formula  space group  system  theory  mean lateral strain ε_lat [%]
B11 ZrAg  P4/nmm  +3.6% uniaxial strain along [110]  PBEsol  -0.977
BeZnS2  P3m1, No. 156  -2% uniaxial deformation along [0001]  PBEsol  0.484
moissanite-6H (SiC)  -  -1.5% uniaxial deformation along [0001]  PBEsol  0.154
LaAuGe  P6_3mc, No. 186  +0.8% uniaxial deformation along [0001]  r2SCAN  -0.208
MgGeN2  R-3m, No. 166  -0.8% uniaxial deformation along [0001]  PBEsol  0.080
AlB2P2As  I-4m2  +1.5% uniaxial strain along [001]  PBEsol  -0.373
wurtzite ZnS  -  +2.4% uniaxial deformation along [0001]  PBEsol  -0.567
GaAlN2  R-3m  -0.8% uniaxial strain along [0001]  PBEsol  0.097
ZrSiC2  R3m, No. 160  +2.25% uniaxial deformation along [0001]  PBEsol  -0.532
MgBe2N2  P-3m1, No. 164  +1% uniaxial deformation along [0001]  PBEsol  -0.131
InGaAlP3  P3m1, No. 156  +1.6% uniaxial deformation along [0001]  PBEsol  -0.347
AlBNP  P3m1, No. 156  +1% uniaxial deformation along [11-20]  PBEsol  -0.169
D022 NbAl3  I4/mmm, No. 139  +2% uniaxial deformation along [110]  PBEsol  -0.244
SrGaSnH  P3m1, No. 156  +1.5% uniaxial deformation along [0001]  r2SCAN  -0.185
ScInN2  P-4m2, No. 115  -1.2% uniaxial deformation along [001]  PBEsol  0.481
MgZnO2  P-6m2  +1% uniaxial strain along [1-100]  PBEsol  -0.396
hexagonal InGaO3  P63/mmc  -1.6% uniaxial strain along [0001]  PBEsol  0.527
GaAl2P2Sb  P3m1, No. 156  +1% uniaxial deformation along [0001]  PBEsol  -0.201
AlB2-type NbB2  P6/mmm, No. 191  +1% uniaxial deformation along [0001]  PBEsol  -0.249
PtS  P42/mmc  +1% uniaxial strain along [001]  PBEsol  -0.504
nickeline (NiAs)  -  +1.5% uniaxial deformation along [0001]  PBEsol  -0.471
B2NP  P-4m2, No. 115  +1% uniaxial deformation along [001]  r2SCAN  -0.192
Au5Sn  R32, No. 155  +0.8% uniaxial deformation along [0001]  PBEsol  -0.278
InGaN2  R3m  -1.5% uniaxial strain along [0001]  PBEsol  0.387
wurtzite AlN  P63mc  +0.75% uniaxial strain along [11-20]  PBEsol  -0.194
rutile-type SiO2  -  -3.6% uniaxial deformation along [110]  PBEsol  0.430
GaAlP2  P3m1, No. 156  -2% uniaxial deformation along [0001]  PBEsol  0.405
InAl2PAs2  P3m1, No. 156  -0.75% uniaxial deformation along [1-100]  PBEsol  0.202
ZrTe  P-6m2, No. 187  +2.4% uniaxial deformation along [0001]  r2SCAN  -0.953
breithauptite (NiSb)  -  +3% uniaxial deformation along [0001]  PBEsol  -0.865
MgZn2O3  P3m1, No. 156  +1% uniaxial deformation along [0001]  PBEsol  -0.283
Ti2CSn MAX phase  -  -1% uniaxial deformation along [0001]  PBEsol  0.216